Calculated properties

- Nd2Te5 (Cmcm): r2SCAN+rVV10 visible light transmission (VLT) through a 10 nm film 59 %
- Bi2Ag6Ba (P4/mmm): r2SCAN+rVV10 visible light transmission (VLT) through a 10 nm film 35 %
- Ga2Pt2Na (P4/mbm): r2SCAN meta-GGA visible light transmission (VLT) through a 10 nm film 33 %
- ZnPdSr (P-6m2): r2SCAN meta-GGA visible light transmission (VLT) through a 10 nm film 35 %
- BiSnMg2 (P4/mmm): r2SCAN+rVV10 visible light transmission (VLT) through a 10 nm film 33 %
- UHg3F6 (P-31m): r2SCAN+rVV10 visible light transmission (VLT) through a 10 nm film 73 %
- Ca2CuGe6 (Amm2): r2SCAN meta-GGA visible light transmission (VLT) through a 10 nm film 24 %
- CaAuGa (P-6m2): r2SCAN meta-GGA visible light transmission (VLT) through a 10 nm film 48 %
- Ca2SbS (R-3m): r2SCAN+rVV10 visible light transmission (VLT) through a 10 nm film 74 %
- PtBaAs (P-6m2): r2SCAN+rVV10 visible light transmission (VLT) through a 10 nm film 46 %
- LuOs3B2 (P6/mmm): r2SCAN meta-GGA visible light transmission (VLT) through a 10 nm film 37 %
- RuCa3C4 (C2/m): r2SCAN meta-GGA visible light transmission (VLT) through a 10 nm film 41 %
- Y2SbO2 (I4/mmm): r2SCAN meta-GGA visible light transmission (VLT) through a 10 nm film 86 %
- CuPt2Ba (R-3m): r2SCAN meta-GGA visible light transmission (VLT) through a 10 nm film 41 %
- BiLaS (P4/nmm): r2SCAN+rVV10 visible light transmission (VLT) through a 10 nm film 45 %
- AgTe2 (P63/mmc): r2SCAN+rVV10 visible light transmission (VLT) through a 10 nm film 59 %
- TeSeF (P-1): r2SCAN+rVV10 visible light transmission (VLT) through a 10 nm film 45 %
- Cu2SrSb2 (I4/mmm): r2SCAN meta-GGA visible light transmission (VLT) through a 10 nm film 30 %
- SnTiSe2 (R-3m): r2SCAN meta-GGA visible light transmission (VLT) through a 10 nm film 36 %
- Cu(O2)F (C2221): r2SCAN+rVV10 visible light transmission (VLT) through a 10 nm film 46 %
- Pd4Sr3Ge4 (Immm): r2SCAN meta-GGA visible light transmission (VLT) through a 10 nm film 43 %
- Ta4CsS8 (R-3m): r2SCAN+rVV10 visible light transmission (VLT) through a 10 nm film 71 %
- ZnCuCa (Pmma): r2SCAN meta-GGA visible light transmission (VLT) through a 10 nm film 42 %
- Au5Ba2Ge2 (P4/mmm): r2SCAN meta-GGA visible light transmission (VLT) through a 10 nm film 42 %